When the oxygen vacancy after H addition in the near-interface region of Al$_{2}$O$_{3}$ (amorphous) on In$_{2}$O$_{3}$(001) (bixbyite) (0.0 Å into the a-Al$_{2}$O$_{3}$ from interface 2) is calculated with r²SCAN (remark: one site in one model; shallow levels aren't counted; the passivant doesn't stay bonded at the defect; includes a wider rearrangement of the stack; its depth differs with its charge), the net charge of the most stable defect state at E$_{F}$ − E$_{V}$ = 0 in bixbyite In$_{2}$O$_{3}$ is 3 e and the most stable charge state for E$_{F}$ at the bixbyite In$_{2}$O$_{3}$ CBM is 1 e.